Calculated properties

compound & system & functional & remark & result \\
\hline
amorphous InGaZnO4 (cooled at 3 K/ps) & O atom (bonded to 2 In, 1 Ga and 1 Zn at 1.98 to 2.26 Å), defect-free, quenched sample 4 & r²SCAN & such values missed their lab check; a learned potential made the glass & C_Q(¹⁷O) 2.78 MHz; quadrupole asymmetry parameter η 0.36 \\
a-In–Ga–Zn–O with cation ratio In:Ga:Zn = 2:1:1 & O atom (bonded to 2 In, 1 Ga and 1 Zn; 2.96 Å from the defect) at an O vacancy (charge 0; the missing O was bonded to 3 In and 1 Zn; nearest metals In at 1.8 Å, In at 2.0 Å, Zn at 2.1 Å, In at 2.6 Å and Ga at 3.3 Å) & LAK on r2SCAN geometries & such values missed their lab check; a learned potential made the glass & C_Q(¹⁷O) -5.54 MHz \\
amorphous InZnO_x (In/Zn = 5/1) & O atom (bonded to 3 In; 3.70 Å from the defect) at an O vacancy (charge 0; the missing O was bonded to 3 In and 1 Zn; nearest metals In at 1.8 Å, Zn at 2.4 Å, In at 2.6 Å, In at 2.7 Å and In at 3.0 Å) & LAK on r2SCAN geometries & such values missed their lab check; a learned potential made the glass; it may ionize in a larger cell & C_Q(¹⁷O) 5.17 MHz \\
a-In–Ga–Zn–O with cation ratio In:Ga:Zn = 5:1:3 & O atom (bonded to 3 In and 1 Zn; to 3 In without the defect; 3.72 Å from the defect) at an O vacancy (charge 0; the missing O was bonded to 3 In; nearest metals In at 2.0 Å, Zn at 2.2 Å, In at 2.4 Å, In at 2.5 Å and In at 2.9 Å) & LAK on r2SCAN geometries & such values missed their lab check; a learned potential made the glass; the structure isn't a minimum in HSE06; it may ionize in a larger cell & C_Q(¹⁷O) -2.75 MHz \\
a-In–Ga–Zn–O with cation ratio In:Ga:Zn = 2:1:2 & O atom (bonded to 2 In and 1 Ga; 3.25 Å from the defect) at an O vacancy holding one H (charge +1; as H on metal; the missing O was bonded to 2 In, 1 Ga and 1 Zn; nearest metals Zn at 1.9 Å, In at 2.2 Å, Ga at 2.4 Å, In at 2.6 Å and Zn at 3.1 Å) & r²SCAN & such values missed their lab check; a learned potential made the glass & C_Q(¹⁷O) 5.26 MHz; quadrupole asymmetry parameter η 0.59 \\
a-In2O3 & O atom (bonded to 4 In at 2.06 to 2.32 Å), pristine structure from quench run 3 & HSE06 on r2SCAN geometries & such values missed their lab check; a learned potential made the glass & C_Q(¹⁷O) -1.54 MHz \\
amorphous InGaO_x (In/Ga = 3/1) & O atom (neighbours In at 2.04 Å (which has 4 O), In at 2.07 Å (5 O), In at 2.07 Å (5 O); 2.55 Å from the defect) at an O vacancy holding one H (charge +1; as H on metal; the missing O was bonded to 2 In and 1 Ga; nearest metals Ga at 1.8 Å, In at 2.6 Å, In at 2.6 Å, Ga at 2.9 Å and In at 3.6 Å) & LAK on r2SCAN geometries & such values missed their lab check; a learned potential made the glass & C_Q(¹⁷O) 6.37 MHz; quadrupole asymmetry parameter η 0.40 \\
a-In–Ga–Zn–O with cation ratio In:Ga:Zn = 4:2:3 & O atom (bonded to 3 In and 1 Zn; 3.27 Å from the defect) at interstitial H (charge +1; as a hydroxyl; nearest metals Zn at 2.4 Å, In at 2.5 Å, Zn at 2.5 Å, In at 2.6 Å and In at 2.6 Å) & LAK on r2SCAN geometries & such values missed their lab check; a learned potential made the glass & C_Q(¹⁷O) 2.51 MHz \\
a-In–Ga–Zn–O with cation ratio In:Ga:Zn = 5:1:6 & O atom (bonded to 2 In and 2 Zn; 3.57 Å from the defect) at an O vacancy (charge 0; the missing O was bonded to 2 In and 1 Ga; nearest metals Ga at 1.5 Å, In at 1.8 Å, Zn at 3.2 Å, In at 3.3 Å and Zn at 3.4 Å) & LAK on r2SCAN geometries & such values missed their lab check; a learned potential made the glass; includes a lasting rearrangement of the glass & C_Q(¹⁷O) 4.57 MHz \\
a-In–Ga–Zn–O with cation ratio In:Ga:Zn = 3:1:1 & O atom (bonded to 1 In and 2 Ga; 3.09 Å from the defect) at interstitial H (charge -1; as a hydroxyl; nearest metals Ga at 2.5 Å, In at 2.7 Å, In at 3.0 Å, In at 3.0 Å and In at 3.3 Å) & r²SCAN & such values missed their lab check; a learned potential made the glass; it may ionize in a larger cell; metals trap two of the electrons, and in HSE06 such forms are almost never as stable as charge +1; includes a lasting rearrangement of the glass & C_Q(¹⁷O) 5.49 MHz; quadrupole asymmetry parameter η 0.19 \\
a-In–Ga–Zn–O with cation ratio In:Ga:Zn = 3:1:2 & O atom (bonded to 3 In; 3.93 Å from the defect) at an O vacancy holding one H (charge -1; as H on metal; the missing O was bonded to 4 In; nearest metals In at 1.9 Å, In at 2.0 Å, In at 2.3 Å, In at 2.3 Å and Ga at 3.5 Å) & HSE06 on r2SCAN geometries & such values missed their lab check; a learned potential made the glass; metals trap two of the electrons, and in HSE06 such forms are almost never as stable as charge +1 & C_Q(¹⁷O) 5.66 MHz \\
a-In–Ga–Zn–O with cation ratio In:Ga:Zn = 1:3:2 & O atom (bonded to 1 In and 2 Ga at 1.84 to 2.16 Å), pristine structure from quench run 4 & HSE06 on r2SCAN geometries & such values missed their lab check; a learned potential made the glass & C_Q(¹⁷O) 5.61 MHz \\
amorphous Ga2O3 & O atom (bonded to 3 Ga; 2.41 Å from the defect) at interstitial H (charge -1; as H on metal; nearest metals Ga at 1.6 Å, Ga at 2.0 Å, Ga at 2.7 Å, Ga at 2.8 Å and Ga at 3.2 Å) & r²SCAN & such values missed their lab check; a learned potential made the glass; usually not the lowest form at this charge & C_Q(¹⁷O) 5.60 MHz; quadrupole asymmetry parameter η 0.23 \\
amorphous In-Zn oxide (In:Zn = 2:1) & O atom (bonded to 3 In and 1 Zn at 1.99 to 2.21 Å), defect-free, quenched sample 1 & HSE06 on r2SCAN geometries & such values missed their lab check; a learned potential made the glass & C_Q(¹⁷O) 1.79 MHz \\
a-In–Ga–Zn–O with cation ratio In:Ga:Zn = 1:1:2 & O atom (bonded to 1 In, 1 Ga and 2 Zn at 1.92 to 2.19 Å), pristine structure from quench run 1 & r²SCAN & such values missed their lab check; a learned potential made the glass & C_Q(¹⁷O) 2.39 MHz; quadrupole asymmetry parameter η 0.88 \\
amorphous In-Ga oxide (In:Ga = 2:1) & O atom (bonded to 2 In and 1 Ga; to 3 In and 1 Ga without the defect; 1.78 Å from the defect) at interstitial H (charge +1; as a hydroxyl; nearest metals Ga at 2.5 Å, Ga at 2.6 Å, Ga at 2.6 Å, In at 2.8 Å and In at 2.9 Å) & r²SCAN & such values missed their lab check; a learned potential made the glass & C_Q(¹⁷O) -2.46 MHz; quadrupole asymmetry parameter η 0.43 \\